{"formula": "TiMo2Ni9", "sg": "Fmmm", "xc": "DFT-PBEsol", "lowest q = 0 optical phonon frequency ν_opt (minus sign if imaginary) [1/cm]": 97.80}
{"formula": "CaInO6I", "sg": "P312", "xc": "DFT-HSE06", "lowest q = 0 optical phonon frequency ν_opt (minus sign if imaginary) [1/cm]": 102.7}
{"formula": "Al4P2AsSb", "sg": "P-4m2", "xc": "DFT-PBEsol", "lowest q = 0 optical phonon frequency ν_opt (minus sign if imaginary) [1/cm]": 65.54}
{"formula": "Cd2Si2PSbAs2", "sg": "C2", "case": "-1% uniaxial strain along [010]", "xc": "DFT-PBEsol", "lowest q = 0 optical phonon frequency ν_opt (minus sign if imaginary) [1/cm]": 43.79}